* CdTe [F-43m], In on Cd's site at the Cd core of the 30° Shockley partial, Burgers vector 1/6⟨112⟩, line along ⟨110⟩, glide plane (111), core structure: glide set, unreconstructed, one defect per 18.5 Å of line: HSE06 on r2SCAN geometries (remark: not checked against measurements) stable q (core site, E_F − E_V = E_g/2) 1 e, thermodynamically stable defect charge state in bulk, midgap Fermi level 1 e
* hydroxylated (101) face of α-cristobalite SiO2 with 4.9 OH nm⁻² present as single silanols, band of the bend of OH bonded to Si (mixed with the Si-O stretch of OH bonded to Si; one mode per cell) at the reacting site after the step O-HfCl3* + H2Se → O-HfCl2(SeH)* + HCl (earlier: HfCl4 binds at O-H and loses Cl as HCl), 1.6 nm² cell: GGA-PBEsol (remark: not checked against measurements; the product may have lower forms; rough, from few k-points) I_IR per cell (in-plane, x + y) 28 km/mol
* Zn at the Σ9 (114)[1-10] symmetric tilt grain boundary in fcc Ir, substituting for Ir, 3.19 solute atoms per nm²: PBEsol + spin-orbit coupling + Landauer transport (remark: the same calculation in r2SCAN missed its lab check on pure metals' clean boundaries; a lower structure may exist; may not be converged) change in specific resistance relative to the clean grain boundary 0.096 fΩ m², Sharvin-corrected specific resistance 0.680 fΩ m², mean electron reflectance 57.0 %, ballistic Landauer conductance per unit area 0.8378 ×10¹⁵ S/m²
* fluorinated hexagonal (wurtzite) ZnO(10-10) with a surface F density of 11.9 nm⁻², Mo atom (bonded to 2 O and 2 Cl, and to O and F of the surface) of intact adsorbed MoO2Cl2, coverage 0.75 per nm²: r2SCAN+rVV10 (remark: the surface is metastable, as it has a lower form; partly dissociated, with a bond stretched by over 18%; at best metastable, as a reacted form is lower; a bond of the surface opens) minimum Mo–O bond length 1.72 angstrom, longest Mo-O bond distance 1.74 angstrom, minimum Mo–Cl bond length 2.27 angstrom, longest Mo-Cl bond distance 2.85 angstrom, distance from adsorbate Mo to the bonded surface O atom 1.91 angstrom, distance from adsorbate Mo to the bonded surface F atom 2.11 angstrom
* the reaction AlH3Cl* → AlH2Cl* + H* on Mo(110): r2SCAN+rVV10//rev-vdW-DF2 (remark: the same calculation in rev-vdW-DF2 missed its lab check; a bond is so stretched that an adsorbate may be little more than its pieces; the path may not begin at the reactant's pose; no saddle was found on the path) energy barrier of the proposed pathway from the adsorbed reactant 0.05 eV
* amorphous In-Ga mixed oxide with a molar In-to-Ga ratio of 2:1, O atom (neighbours In at 2.09 Å (which has 6 O), In at 2.12 Å (6 O), In at 2.16 Å (6 O)), defect-free, quenched sample 3, 1 eV broadening, energy scale calibrated to ZnO's measured peak: r2SCAN with half a core hole (remark: such values missed their lab check; a learned potential made the glass) onset energy of the oxygen K-edge NEXAFS spectrum at the 0.25 Mb level 531.17 eV, centre of gravity of the oxygen K-edge X-ray absorption spectrum over 528–548 eV 538.39 eV, E_peak (O K-edge XAS, peak 1 of 2) 533.1 eV, E_peak (O K-edge XAS, 2nd of 2 peaks) 539.4 eV
* single Ni atom adsorbed on Rh(100): GGA-PBEsol (remark: the same calculation in r2SCAN+rVV10 missed its lab check on metal adatoms) energy of adsorption from the free atom (negative for stable adsorption) -4.885 eV
* fluorinated m-HfO2(-111) at a coverage of 18.3 F atoms nm⁻², surface F atom (bonded to Hf; 0.4 Å below the adsorbate-free surface's top heavy atom; one of 2 alike) beside intact adsorbed acetone, coverage 0.76 per nm²: PBEsol ΔSCF on r2SCAN+rVV10 geometries (remark: its lab check passed, but had no case like this; the surface is metastable, as it has a lower form; a bond of the surface opens) F 1s core ionization energy (relative to the vacuum level of the surface with no adsorbate, calibrated using one experimental peak) 691.09 eV